First-principles data

SrZn4Si3 in P4/mmm, on the lattice of CaZn4Si3 | GGA-PBEsol | density of states within about 0.2 eV of the Fermi level 0.214 states/eV per atom
BaCuP in P63/mmc | AM05 | density of states within about 0.2 eV of the Fermi level 0.163 states/eV per atom
Y2IrAuC in P4/mmm | HSE | density of states within about 0.2 eV of the Fermi level 0.259 states/eV per atom | shear modulus (Hill average) 63.94 GPa | Young's modulus (Hill average) 164.8 GPa | elastic constant C11 217.7 GPa | elastic constant C12 45.28 GPa | elastic constant C13 60.90 GPa
DyIrSi3 in I4mm, -1% uniaxial strain along [100] | GGA-PBEsol | density of states within about 0.2 eV of the Fermi level 1.603 states/eV per atom | spin polarisation near the Fermi level -84.89 % | largest spin moment on one atom 4.661 μB | energy relative to the unstrained cell 0.817 meV/atom | uniaxial stress, positive in tension -1.613 GPa [lab value: unstrained DyIrSi3 (I4mm): ordered moment = 8.7 μB (for Dy, average moment, incommensurate modulated structure, 161Dy Mossbauer)]